Simulation summary

- aluminum nitride (AlN), Y_Al–Si_Al, charge 0, spin 1/2, about C1 symmetry, nucleus: N with 1 Si at 1.81 Å and 3 Al at 1.90 to 1.96 Å, 1.81 Å from the atom with the most spin: DD-PBE0 on HSE06 geometries isotropic hyperfine parameter A_iso of ¹⁴N 46.7 MHz, ¹⁴N dipolar HFCC A_dip (A∥ = A_iso + 2A_dip) 2.74 MHz, ¹⁴N quadrupole coupling constant e²qQ/h 0.96 MHz, Voronoi spin population of the atom 0.080 electrons